First-principles data

monoclinic HfO2, Te_O defect, charge -1, spin 1/2, on the O site with 3 Hf at a mean 2.08 Å, about C1 symmetry, nucleus: Hf with 7 O at 2.05 to 2.24 Å, 3.45 Å from the atom with the most spin; DFT-HSE06 (remark: hardly checked against measurements for such a metal; the orbital term is left out, and may be large; the isotropic part lacks core polarization); hafnium-177 hyperfine interaction tensor eigenvalue closest to zero 8.08 MHz; principal component of A(¹⁷⁷Hf) with the second-largest magnitude 8.83 MHz; ¹⁷⁷Hf principal hyperfine coupling constant (largest in magnitude) 9.12 MHz